* FeAl2 (Fddd), (111) surface, ending in Al over Al and Fe: DFT (r2SCAN) electron work function 4.10 eV